* Si(100)-(2×1), with one H on each dimer atom, etch step I2(g) → I (held as an anion, near the surface but with no covalent bond to it) + I (on a further Si), with the surface's Si-Si parted, and Si-H formed (the first reaction of I2 near the Si-Si back bond of (*Si)SiI3; once the site has reacted with 2 HI), 1.18 nm² cell: r²SCAN+rVV10 ZPE correction to E_ads (before reaction) 0.01 eV, ZPE(product) − ZPE(separated reactants) 0.01 eV
* β-Si3N4(10-10) with 4.5 × 10¹⁴ NH2/cm² and 4.5 × 10¹⁴ NH/cm², etch step (*N)2SiF2 + HCl(g) → (*N)SiClF2 + *NH (HCl breaking the Si-N back bond; once the site has reacted with 1 HF), simulation box with 1.32 nm² in-plane area: r²SCAN+rVV10 (remark: a proton is already shared or passed in the adsorbed state) ZPE correction to E_ads (before reaction) 0.17 eV
* uncovered TiN(100) surface, reaction Ta(NMe2)5 → Ta(NMe2)4* + NMe2* (dissociative adsorption), slab model with a 1.16 nm² lateral cell: r²SCAN+rVV10 ΔZPE_ads before reaction -0.04 eV
* clean (110) surface of InAs, reaction CBr4(g) → CBr3* + Br* (dissociative adsorption; CBr3 goes to the In atom and Br to the As atom) at two bonded surface atoms (bare In and bare As), slab model with a 1.57 nm² lateral cell: r²SCAN+rVV10 ΔZPE_ads before reaction 0.00 eV
* (2×1)-reconstructed Ge(100) surface with each dimer atom capped by a single Br, etch step (*Ge)2(*GeBr)GeBr + Br2(g) → (*Ge)(*GeBr)GeBr2 + *GeBr (Br2 breaking the Ge-Ge back bond), simulation box with 1.28 nm² in-plane area: r²SCAN+rVV10 ZPE correction to E_ads (before reaction) 0 eV, ZPE(product) − ZPE(separated reactants) 0.02 eV
* adsorbate-free α-MoO3(010), ligand transfer O* + PF5 → O-PF4* + F*, which hands F to a top Mo atom (originally bonded to 6 O), periodic surface cell, 1.29 nm² in area: r²SCAN+rVV10 (remark: the slab may be too thin) zero-point energy correction to the pre-reaction adsorption energy 0.02 eV
* hydroxylated β-Ga2O3 (010) with 5.8 on-top OH/nm² and 5.8 bridging OH/nm², reaction O-H* + SiH2Cl2 → O-SiH2Cl* + HCl (first ligand exchange), simulation box cross-sectional area: 1.37 nm2: r²SCAN+rVV10 (remark: includes a rearrangement of the surface; other bonds change too) ZPE correction to E_ads (before reaction) 0.07 eV
* bixbyite In2O3(111) with a bridging hydroxyl coverage of 3.4 OH/nm², reaction OH* + phenol → OPh* + H2O (surface group's replacement), slab model with a 1.78 nm² lateral cell: r²SCAN+rVV10 ΔZPE_ads before reaction -0.01 eV
* amorphous InGaZnO4 with 6.9 OH/nm², reaction O-SnBr3* + H2O → O-SnBr2(OH)* + HBr (co-reactant's ligand exchange; following O-H* + SnBr4 → O-SnBr3* + HBr; the grafted Sn is bonded to three O of the surface), slab model with a 1.16 nm² lateral cell: r²SCAN+rVV10 (remark: one patch of a glass that a learned potential made) ΔZPE_ads before reaction 0.10 eV
* OH-terminated α-cristobalite SiO2(101) with 4.9 OH nm⁻² as single silanols, reaction O-Y(MeCp)2* + H2O → O-Y(MeCp)(OH)* + MeCpH (co-reactant's ligand exchange; following O-H* + Y(MeCp)3 → O-Y(MeCp)2* + MeCpH; the grafted Y is bonded to one O and one OH of the surface), simulation box cross-sectional area: 1.63 nm2: r²SCAN+rVV10 (remark: includes a rearrangement of the surface) ZPE correction to E_ads (before reaction) 0.09 eV
* bilayer-stepped 4H-SiC(0001), otherwise H-saturated, reaction B(CH3)3(g) → B(CH3)2* + CH3* (dissociative adsorption; B(CH3)2 goes to the C atom and CH3 to the Si atom) at an atom of a step's edge and the lower terrace's nearest (bare C and bare Si), slab model with a 2.62 nm² lateral cell: r²SCAN+rVV10 ΔZPE_ads before reaction -0.01 eV, ZPE contribution to the overall reaction energy, from the separated reactants to the product 0.04 eV
* hydroxylated anatase TiO2(001) surface with a terminal OH density of 4.7 nm⁻², reaction O-H* + Si2Cl6 → O-Si(SiCl3)Cl2* + HCl (first ligand exchange; SiCl3 = trichlorosilyl), slab model with a 1.28 nm² lateral cell: r²SCAN+rVV10 (remark: a more strongly bound state lies off this path) ΔZPE_ads before reaction 0.00 eV
* F/H-terminated AlN(10-10) (one F per surface Al, one H per surface N), etch step *Al + *NH2 + HCl(g) → *Al-Cl + NH3(g) (HCl turning NH2 into NH3; once the site has reacted with 1 HCl), simulation box with 0.93 nm² in-plane area: r²SCAN+rVV10 ZPE correction to E_ads (before reaction) 0.04 eV
* unpassivated GaSb(110) surface, etch step *GaCl + HCl(g) → *GaCl-Cl + H (on 1 Sb) (HCl splitting its H-Cl bond; once the site has reacted with 1 HCl), simulation box with 1.58 nm² in-plane area: r²SCAN+rVV10 ZPE correction to E_ads (before reaction) 0.04 eV
* (001) CuCl2 surface, ligand transfer Cl* + Sn(acac)2 → acac* + SnCl(acac), which hands acac to a top Cu atom (originally bonded to 4 Cl), periodic surface cell, 1.67 nm² in area: r²SCAN+rVV10 (remark: a lower magnetic state may exist; its electronic state is in doubt; the gas is oxidised by the surface as it binds) zero-point energy correction to the pre-reaction adsorption energy 0.01 eV
* hydroxylated monoclinic ZrO2(-111), with 4.5 bridging OH per nm², reaction O-Zr(C5H5)(NMe2)2* + O3 → O-Zr(C5H5)(NMe2)(NMeCH2-OOOH)* (oxidant's insertion; following O-H* + ZrCp(NMe2)3 → O-Zr(C5H5)(NMe2)2* + HNMe2; the grafted Zr is bonded to two O of the surface), 1.33 nm² cell: r²SCAN+rVV10 (remark: an electron probably moves on adsorption; the surface has already gained unpaired spins) ΔZPE_ads before reaction 0.02 eV